Calculated properties

formula & system & method & remark & binding energy, positive = bound, referenced to 2 separate H interstitial atoms 5.2 Å into the amorphous Al2O3, at EF = EV(a-InGaZnO4) [eV] \\
\hline
near-interfacial V_Al defect containing 2 added H atoms, a-Al2O3 on a-InGaZnO4 & at a depth of 1.8 Å in amorphous Al2O3 from interface 1 & r2SCAN & one site in one model; not checked against measurements & 1.83 \\